amorphous HfO2 with 6.7 OH per nm², reaction GaCl3 → GaCl2* + Cl* at a full inhibitor layer of (dimethylamino)trimethylsilane (bound by SiMe3(NMe2) + H* → SiC3H9* + C2H7N; 2.5 per nm²), 1.19 nm² cell / ωB97M-V//r²SCAN+rVV10 (remark: not checked against measurements; one patch of a glass that a learned potential made) / TS energy relative to separated reactants -0.88 eV / surface reaction barrier starting from the adsorbed state 1.21 eV / inhibitor-induced shift in transition-state energy (inhibited minus uninhibited surface, each at its best site) 0.84 eV / final-state energy with products adsorbed, relative to reactants at infinite separation -0.89 eV
bare TiN(100) surface, reaction Ru(EtCp)2 → C14H17Ru* + H* (by C-H scission, on the surface's metal atoms; Ru(EtCp)2 = bis(ethylcyclopentadienyl)ruthenium) at a full inhibitor layer of pentanenitrile (bound by BuCN → C5H8N* + ½ H2; 2.8 per nm²), less one molecule per cell,, lateral cell area 1.78 nm², under 10 Pa of gas / transition-state theory on r²SCAN+rVV10 (remark: not checked against measurements; no saddle was found; the products lie above the transition state; with estimated vibrations) / log10 of the reaction probability per impingement at T = 250 °C -6.6